Computed values

formula	space group	system	theory	result
3C-SiC	F-43m	Mg on Si's site, 3C polytype, charge +1, spin 3/2, about Td symmetry, nucleus: C with 3 Si at 1.86 Å and 1 Mg at 2.13 Å, with the most spin, mean of 4 alike	PBEsol on HSE06 geometries	isotropic ¹³C hyperfine coupling a 8.00 MHz; axial ¹³C hyperfine coupling b (A∥ = a + 2b) 10.7 MHz; net spin on the atom (in its Voronoi cell) 0.368 electrons
cubic diamond (C)	-	substitutional S dopant next to a substitutional Al dopant, charge 0, spin 1/2, about Cs symmetry, nucleus: C with 4 C at 1.48 to 1.55 Å, 2.64 Å from the atom with the most spin, mean of 2 alike	HSE06	isotropic ¹³C hyperfine coupling a 9.26 MHz; axial ¹³C hyperfine coupling b (A∥ = a + 2b) 2.89 MHz; net spin on the atom (in its Voronoi cell) 0.024 electrons; net s spin on the atom (in its PAW sphere) 0.001 electrons; net p spin on the atom (in its PAW sphere) 0.005 electrons